Computed values

| Crystal | Symmetry | Theory | Remark | Energy of formation [eV per atom] |
|---|---|---|---|---|
| trigonal ordered InAs0.25Sb0.75 | P3m1 | BEEF-vdW | - | -0.11 |
| orthorhombic Li2CdGeSe2Te2 | Fmm2 | MACE-MPA-0 (machine-learned potential) | - | -0.64 |
| cubic Mg4InNbO8 | F-43m | DFT (r2SCAN) | - | -2.77 |
| orthorhombic Fe5Ge | Cmmm | PET-OMat-S (machine-learned potential) | - | -0.05 |
| VAl | Cm | AM05 | doubtful: it includes the strain energy of another functional's geometry | -0.19 |
| orthorhombic CuGaSeTe | I2_12_12_1 | TM | - | -0.27 |
| hexagonal HfTa2Nb3N6 | P-6m2 | DFT (r2SCAN) | - | -1.37 |
| monoclinic Cu2CdGeS2Te2 | C2 | DFT-PBEsol | - | -0.27 |
| orthorhombic ScNbB2 | Amm2 | hybrid DFT (HSE06) | doubtful: it includes the strain energy of another functional's geometry | -0.70 |
| TiNbFe | Imma | DFT-PBEsol | - | -0.09 |
| ScPS | P4/nmm | PET-OMat-S (machine-learned potential) | - | -1.39 |
| trigonal IrCu3Ag2 | P-3m1 | DFT-PBEsol | - | 0.13 |
| orthorhombic Pb4ZnS4Te | Imm2 | GAM | - | -0.30 |
| hexagonal ZnMoN2 | P6_3/mmc | PET-MAD-S 1.6+D3(BJ) (machine-learned potential) | - | -0.51 |
| tetragonal Mn2RhGe | P4/mmm | PET-OMat-S (machine-learned potential) | - | -0.22 |
| orthorhombic Cr3Co6In2Ga | Immm | DFT-PBEsol | - | 0.10 |
| Rb2AuCl | Cmcm | MS2 | doubtful: it includes the strain energy of another functional's geometry | -1.07 |
| orthorhombic SnPtS4 | Imma | DFT-PBEsol | - | -0.45 |
| monoclinic In3P2Sb | Cm | hybrid DFT (HSE06) | - | -0.25 |
| tetragonal ZrWCoSi2 | I-4m2 | BEEF-vdW | - | -0.34 |
| triclinic Ga2SnSi3O11 | P1 | r2SCAN+rVV10 | - | -2.44 |
| trigonal KNaSbH | P3m1 | DFT-PBEsol | - | -0.28 |
| monoclinic Rb2ZrCl2I4 | C2/m | hybrid DFT (HSE06) | - | -1.66 |
| tetragonal ordered InAs0.875Sb0.125 | P-4m2 | DFT (r2SCAN) | - | -0.36 |